Computed values

| Crystal | Space group | System | Functional | Remark | Result |
|---|---|---|---|---|---|
| Mg4 Pb4 S3 Se4 Te1 | P1 | - | LAK | doubtful: it includes the strain energy of another functional's geometry | excess enthalpy over a mechanical mixture of C2/m MgPbSSe and C2/m MgPbTeSe 5.947 meV/atom |
| C1 N5 Nb1 Zr5 | P4/mmm | - | HSE06 | - | average DOS within approximately ±0.4 eV of the Fermi level 0.232 states/eV per atom |
| HgS | P42/mnm | In substituting for Hg, 1 in 16 | PET-OMat-S (machine-learned potential) | - | substitution energy -1.14 eV |
| GdCo2B2 | - | (101) film, about 10 Å thick, with Pt for the outermost Co | PBEsol | - | work function 5.16 eV |
| LaPdHg | P31m | - | HSE06 | - | average DOS within approximately ±0.4 eV of the Fermi level 0.579 states/eV per atom |
| kagome potassium vanadium antimonide | - | gallium replacing antimony (Ga_Sb) (6-fold site), 1 out of 15 | OFR2 | - | substitution energy -0.09 eV |
| PdAu8 | I4/mmm | (110) surface, 6.1 Å film | r2SCAN | doubtful | work function 5.13 eV |
| Co4 Fe1 Ni8 | C2/m | (100) surface, 3.9 Å thick film | HSE06 | - | work function 3.97 eV |
| HfCo2Ga | Fm-3m | neutral Co-on-Hf antisite, 32-atom cell, from the pure elements | LDA | doubtful | formation enthalpy 2.33 eV |
| Ca1 Sc1 Se2 | R-3m | (11-20) surface, 3.9 Å thick film | r2SCAN | - | average DOS within approximately ±0.2 eV of the Fermi level 0.964 states/eV per atom |
| Ga1 Rh3 | Pm-3m | (311) surface, 11.4 Å thick film | HSE06 | - | computed band gap 0.00 eV |
| baddeleyite-type titanium(IV) oxide | P21/c | arsenic replacing titanium (As_Ti), 25% As-doped | PBEsol | - | a 4.829 Å; lattice constant b 4.798 Å; cell parameter along the c axis 5.081 Å; average distance from the dopant site to its 7 nearest neighbors 2.051 Å; volume change per atom 1.780 % |
| C2 O1 Ti4 | C2/m | (001) surface, 9.2 Å thick film | r2SCAN | - | average DOS within approximately ±0.2 eV of the Fermi level 0.708 states/eV per atom |
| Ti2Nb3N5 | C2/m | (001) surface, 14.5 Å film | CHGNet 0.3.0 (machine-learned potential) | - | E_surf 0.77 J m-2 |
| Au3 In4 Sn2 | P-3m1 | neutral native tin interstitial (Sn_i), pure-element reservoirs, 36-atom supercell | SOGGA | doubtful: it includes the strain energy of another functional's geometry | formation enthalpy 1.15 eV |
| Cr1 Fe2 Pd8 | C2/m | (100) surface, 13.2 Å thick film | r2SCAN | not the ground state | work function 4.38 eV |
| Sc2Mn2FeCo3C2 | Fmmm | - | r2SCAN | - | computed band gap 0.00 eV |
| Mo5 Ta1 V4 | P4/mmm | (101) surface, 9.0 Å thick film | r2SCAN+SOC | - | average DOS within approximately ±0.2 eV of the Fermi level 0.860 states/eV per atom |
| Nb4 Rh1 | R-3m | neutral niobium monovacancy (V_Nb) (next to 5 Nb and 3 Rh), Nb-rich environment, 35 atoms per supercell | r2SCAN | - | formation enthalpy 2.52 eV |
| Cs2 H4 Pt1 | P42/mnm | copper replacing platinum (Cu_Pt), 1 out of 4 | PET-OMat-S+D3(BJ) (machine-learned potential) | - | substitution energy 2.42 eV |
| S4 Sn1 Zr1 | Cm | 2D sheet, layer number N = 1 | r2SCAN+D3(BJ) | - | cleavage energy E_cl 0.30 J m-2 |
| IrPt3Sb8 | R-3 | (0001) surface, 3.7 Å film | r2SCAN | - | average nearest-neighbor distance ⟨d_NN⟩ 2.773 Å; film thickness (nucleus to nucleus) 1.851 Å; shortest interatomic contact 2.752 Å |
| Ca1 O6 Te1 Zr1 | P312 | nitrogen replacing oxygen (N_O), 1 out of 18 | r2SCAN+D3(BJ)-ATM | - | substitution energy 4.98 eV |
| Mg2VO4 | Fd-3m | Na substituting for Mg, 1 in 8 | PBEsol+SOC | - | average DOS within approximately ±0.4 eV of the Fermi level 0.362 states/eV per atom; cell spin magnetic moment 3.001 μ_B; highest spin moment of any atom 0.878 μ_B; largest absolute orbital contribution to an atom's magnetic moment 0.020 μ_B |